| formula | case | theory | shortest bond from adsorbate N to surface Ge [Å] | largest C-N bond length change upon adsorption [Å] | largest C-H bond length change upon adsorption [Å] |
|---|---|---|---|---|---|
| HNMe2 adsorbed on bare Ge(100), with buckled dimers (p(2×2)) | undissociated, 0.78 molecules/nm² | r2SCAN+rVV10 | 2.10 | 0.025 | -0.011 |